Calculated properties

1. ordered In₀.₃₇₅Ga₀.₆₂₅Se₀.₅S₀.₅ (No. 6), nanosheet, 1-layer: PET-OMat-S+D3(BJ) (machine-learned potential) heat of formation -0.53 eV/atom
2. La2Pd6Al (P-3m1): PET-OMat-S (machine-learned potential) heat of formation -0.86 eV/atom
3. TiRhSi (No. 62): PBEsol heat of formation -1.03 eV/atom
4. dialuminum trisulfide (No. 109): PET-OMat-S (machine-learned potential) heat of formation -1.06 eV/atom [measured: Al2S3 (P61): formation enthalpy -172.9 kcal/mol (298 K, combustion microbomb calorimetry)]
5. Mg3Au2Ge4 (C2/m): PBEsol heat of formation -0.22 eV/atom
6. Ti₃Zn₂Ga (No. 123): PBEsol heat of formation -0.33 eV/atom
7. Sc₅GeSe₃S₂ (No. 8): r2SCAN heat of formation -1.88 eV/atom
8. chalcopyrite silver selenogallate: HSE06 heat of formation -0.59 eV/atom [measured: formation enthalpy -239.4 kJ/mol, or -0.6203 eV/atom (298 K, EMF)]
9. CrFeCo₂ (No. 12): PBEsol heat of formation -0.01 eV/atom
10. Pt3NiO8 (R-3m): LDA (remark: doubtful: it includes the strain energy of another functional's geometry) heat of formation -0.82 eV/atom
11. ordered Ti₂CS₀.₅Se₀.₅ (No. 187): r2SCAN+D3(BJ)-ATM heat of formation -1.40 eV/atom
12. BaPt (No. 194): SG4 heat of formation -0.65 eV/atom